Relaxed structures from a DFT study of an ordered monolayer of the phosphonic acid C4H11O3P (R-PO(OH)2 → RPO3H* + ½ H2, R = butyl) on bare β-Mo2N(001); 3.69 molecules per nm², 2 per cell

They can include metastable forms, forms that only their symmetry keeps from distorting, and reference structures, such as a clean host or a free molecule. Many lattices were held, and may come from another functional. Learned potentials proposed many of the starting structures, and made any amorphous part.

A slab (8 C, 20 H, 24 Mo, 12 N, 6 O and 2 P atoms), relaxed in rev-vdW-DF2 with the first 18 atoms held:
72
Lattice="-3.0036 9.0108 0 -6.0072 0 0 0 0 36" pbc="T T F"
Mo -3.004 0 1
Mo -6.007 3.004 1
Mo -3.004 6.007 1
N -1.502 1.502 1.111
N -4.505 4.505 1.111
N -7.509 7.509 1.111
Mo 0 0 1.221
Mo -3.004 3.004 1.221
Mo -6.007 6.007 1.221
Mo -4.505 1.502 2.975
Mo -1.502 4.505 2.975
Mo -4.505 7.509 2.975
N -3.004 0 3.085
N -6.007 3.004 3.085
N -3.004 6.007 3.085
Mo -1.502 1.502 3.196
Mo -4.505 4.505 3.196
Mo -7.509 7.509 3.196
N -4.507 7.515 5.031
Mo -0.019 0.002 5.068
N -4.506 1.516 5.065
Mo -3.015 3.022 5.123
N -7.501 4.497 5.094
Mo -5.981 6.006 5.125
Mo -3.004 6.007 5.294
Mo -5.996 9.005 5.287
Mo -6.003 3.018 5.364
Mo -7.472 7.546 6.926
Mo -1.478 1.588 7.048
N -6.008 0.042 7.117
Mo -4.321 1.488 7.118
Mo -4.621 4.372 7.097
Mo -4.443 7.435 7.103
Mo -1.722 4.564 7.158
N -6.025 5.984 7.201
N -3.012 3.026 7.836
H -2.997 3.012 8.872
O -1.067 1.855 9.088
O -5.349 3.816 9.062
O -2.167 5.254 9.157
O -4.039 7.104 9.177
O -7.549 7.692 9.199
O -4.607 1.352 9.272
H -7.706 8.691 9.378
P -5.727 2.412 9.6
P -2.676 6.599 9.661
H -2.489 1.84 11.037
H -0.37 0.431 11.416
C -5.896 2.542 11.394
C -2.643 6.552 11.457
H -5.644 8.431 11.508
H -6.428 3.486 11.607
H -3.473 4.563 11.68
H -4.685 5.85 11.662
H -7.624 6.26 11.745
H -4.876 2.646 11.796
H -2.813 7.573 11.836
C -0.623 1.333 12
C -2.148 1.474 12.019
C -3.681 5.585 12.043
C -2.84 0.143 12.318
H -3.932 0.264 12.397
H -2.429 2.235 12.773
H -6.265 1.153 13.028
H -5.488 8.715 13.267
C -3.676 5.619 13.573
H -5.739 4.964 13.847
H -4.545 3.649 13.945
H -2.67 5.338 13.94
H -3.843 6.659 13.907
C -4.727 4.705 14.202
H -4.724 4.787 15.299

A slab (8 C, 20 H, 24 Mo, 12 N, 6 O and 2 P atoms), relaxed in rev-vdW-DF2 with the first 18 atoms held:
72
Lattice="-3.0036 9.0108 0 -6.0072 0 0 0 0 36" pbc="T T F"
Mo -3.004 0 1
Mo -6.007 3.004 1
Mo -3.004 6.007 1
N -1.502 1.502 1.111
N -4.505 4.505 1.111
N -7.509 7.509 1.111
Mo 0 0 1.221
Mo -3.004 3.004 1.221
Mo -6.007 6.007 1.221
Mo -4.505 1.502 2.975
Mo -1.502 4.505 2.975
Mo -4.505 7.509 2.975
N -3.004 0 3.085
N -6.007 3.004 3.085
N -3.004 6.007 3.085
Mo -1.502 1.502 3.196
Mo -4.505 4.505 3.196
Mo -7.509 7.509 3.196
N -1.51 4.512 5.047
N -4.497 1.494 5.058
Mo -2.998 3.001 5.135
N -4.506 7.514 5.051
Mo -5.996 0.002 5.185
Mo -6.019 6.008 5.153
Mo -3.009 0.003 5.327
Mo -6.013 3.003 5.301
Mo -2.963 6.026 5.319
Mo -1.555 1.481 6.958
Mo -4.458 4.52 6.953
Mo -7.511 7.506 7.025
Mo -4.6 1.57 7.122
Mo -7.402 4.428 7.124
Mo -4.477 7.492 7.094
N -2.99 2.995 7.24
N -5.998 6.022 7.245
N -0.027 0.018 7.299
O -5.188 2.07 9.178
O -7.009 3.941 9.191
O -4.504 4.538 9.156
O -7.629 7.375 9.181
O -4.203 7.042 9.34
H -4.368 5.988 9.367
P -5.595 3.516 9.631
H -5.753 0.817 9.895
P -2.849 7.57 10.039
O -0.137 0.038 10.456
H -2.671 5.565 11.256
C -5.527 3.47 11.435
H -3.354 3.41 11.514
H -4.125 1.832 11.623
C -2.702 6.628 11.558
H -6.563 6.826 11.742
H -6.392 2.876 11.782
H -5.675 4.504 11.794
C -4.213 2.878 11.964
H -3.622 6.791 12.149
C -7.46 7.003 12.365
H -7.473 8.086 12.588
H -7.377 5.132 13.446
C -4.115 2.926 13.49
H -1.942 2.778 13.622
H -2.78 1.214 13.698
C -7.361 6.214 13.672
H -4.162 3.978 13.831
H -4.999 2.424 13.926
H -5.195 6.341 13.893
C -2.839 2.269 14.014
H -2.254 6.411 14.284
C -6.107 6.559 14.473
H -6.086 7.629 14.736
H -2.786 2.298 15.113
H -6.052 5.98 15.408

A slab (8 C, 20 H, 24 Mo, 12 N, 6 O and 2 P atoms), relaxed in rev-vdW-DF2 with the first 18 atoms held:
72
Lattice="-3.0036 9.0108 0 -6.0072 0 0 0 0 36" pbc="T T F"
Mo -3.004 0 1
Mo -6.007 3.004 1
Mo -3.004 6.007 1
N -1.502 1.502 1.111
N -4.505 4.505 1.111
N -7.509 7.509 1.111
Mo 0 0 1.221
Mo -3.004 3.004 1.221
Mo -6.007 6.007 1.221
Mo -4.505 1.502 2.975
Mo -1.502 4.505 2.975
Mo -4.505 7.509 2.975
N -3.004 0 3.085
N -6.007 3.004 3.085
N -3.004 6.007 3.085
Mo -1.502 1.502 3.196
Mo -4.505 4.505 3.196
Mo -7.509 7.509 3.196
N -4.5 1.505 5.026
N -1.505 4.501 5.043
Mo -2.99 3.01 5.121
N -4.511 7.506 5.083
Mo -5.992 0.016 5.181
Mo -6.036 5.987 5.197
Mo -3.004 0.012 5.337
Mo -6.012 3.003 5.323
Mo -2.991 5.997 5.315
Mo -1.591 1.446 7.045
Mo -4.501 4.482 7.007
Mo -7.43 7.568 7.049
Mo -4.594 1.503 7.086
Mo -7.464 4.533 7.128
Mo -4.426 7.471 7.064
N -3.003 3.013 7.203
N -5.963 6.03 7.316
N -3.017 8.991 7.303
O -6.749 8.091 9.129
O -1.955 0.984 9.16
O -4.46 1.542 9.251
O -4.729 4.106 9.336
O -7.324 4.372 9.25
H -4.56 3.075 9.395
P -3.338 0.513 9.635
H -6.214 6.879 9.856
P -6.074 4.618 10.067
O -5.813 6.109 10.441
H -6.085 2.632 11.33
C -3.341 0.357 11.436
H -7.934 7.894 11.418
C -6.172 3.7 11.604
H -5.485 0.521 11.744
H -2.322 3.683 11.695
H -5.509 8.694 11.7
H -3.111 1.348 11.866
C -7.676 8.816 11.968
H -5.295 3.97 12.22
C -1.478 3.959 12.353
H -7.593 5.04 12.558
H -3.281 7.075 13.402
H -1.392 2.105 13.463
C -7.648 8.513 13.466
C -1.556 3.179 13.667
H -6.848 7.775 13.667
H -3.728 3.006 13.763
H -3.782 8.722 13.837
H -4.372 0.413 14.031
C -2.982 7.974 13.967
H -6.735 3.494 14.328
C -2.892 3.37 14.384
H -3.078 4.436 14.599
H -2.943 7.708 15.035
H -2.923 2.823 15.338

A slab (8 C, 20 H, 24 Mo, 12 N, 6 O and 2 P atoms), relaxed in rev-vdW-DF2 with the first 18 atoms held:
72
Lattice="-3.0036 9.0108 0 -6.0072 0 0 0 0 36" pbc="T T F"
Mo -3.004 0 1
Mo -6.007 3.004 1
Mo -3.004 6.007 1
N -1.502 1.502 1.111
N -4.505 4.505 1.111
N -7.509 7.509 1.111
Mo 0 0 1.221
Mo -3.004 3.004 1.221
Mo -6.007 6.007 1.221
Mo -4.505 1.502 2.975
Mo -1.502 4.505 2.975
Mo -4.505 7.509 2.975
N -3.004 0 3.085
N -6.007 3.004 3.085
N -3.004 6.007 3.085
Mo -1.502 1.502 3.196
Mo -4.505 4.505 3.196
Mo -7.509 7.509 3.196
N -4.514 1.51 5.038
N -1.506 4.504 5.039
Mo -3.012 3.003 5.146
N -4.5 7.502 5.071
Mo -6.004 0.005 5.151
Mo -6.008 5.994 5.172
Mo -5.992 3.013 5.335
Mo -3.038 5.974 5.327
Mo -6.009 9.01 5.297
Mo -1.442 1.557 6.988
Mo -4.514 4.489 7.001
Mo -7.537 7.485 6.982
Mo -4.42 1.397 7.098
Mo -7.51 4.511 7.118
Mo -4.596 7.557 7.106
N -3.025 3.002 7.242
N -3.027 8.995 7.247
N -5.999 5.985 7.283
O -7.484 7.492 9.124
O -1.159 1.77 9.219
O -7.454 4.353 9.236
O -4.067 1.037 9.272
H -1.582 0.219 9.443
O -5.103 8.353 9.382
H -4.669 2.504 9.67
O -5.187 3.368 9.717
P -6.683 8.627 9.723
P -6.774 3.132 9.832
H -2.687 7.442 11.487
C -6.805 8.489 11.517
H -3.165 2.472 11.566
C -1.093 3.128 11.607
H -2.96 4.221 11.573
H -5.855 0.18 11.655
H -6.208 7.602 11.797
H -3.32 0.356 11.982
H -6.671 2.2 12.026
C -2.562 3.286 12.007
H -6.505 3.963 12.015
C -8.256 8.324 11.987
C -2.727 3.291 13.529
H -4.222 7.053 13.516
C -8.36 8.173 13.506
H -4.799 2.618 13.602
H -4.61 4.386 13.587
H -4.432 8.81 13.698
H -7.731 7.322 13.826
H -2.309 2.355 13.946
H -4.932 0.058 13.997
C -4.178 3.449 13.976
H -2.115 4.11 13.953
C -3.79 7.957 13.977
H -4.266 3.466 15.073
H -3.847 7.839 15.07
